First-principles data

PrNpO₂I₂ in #99 by r2SCAN+rVV10 shifted to the HSE06 gap => refractive index at 589 nm (across c) 2.22, refractive index at 589 nm (along c) 2.08